the Si–O bond-breaking reaction between the F⁻ ion and Si(OH)F2-OH under aqueous conditions (3 further explicit waters, etchant at 1 mol/L, associative path) was studied in ωB97M-V/SMD//B3LYP-D4 (remark: this method missed its lab check), where its Gibbs energy of the second intermediate relative to the separated reactants (adduct, 25 °C) equals 67.7 kJ/mol and its Gibbs energy of the product complex relative to the separated reactants (25 °C) equals 15.9 kJ/mol.

the aqueous cleavage of the Si-N bond of Si(NH2)(OH)2-NH2 (a cluster model of silicon nitride) by H3PO4 (3 further explicit waters, etchant at 1 mol/L, associative path) was studied in PBE0-D3(BJ)/SMD//B3LYP-D4 (remark: this method missed its lab check), where its Gibbs energy of the second intermediate relative to the separated reactants (adduct, 25 °C) equals -24.0 kJ/mol and its Gibbs energy of the third intermediate relative to the separated reactants (adduct, 25 °C) equals -71.4 kJ/mol.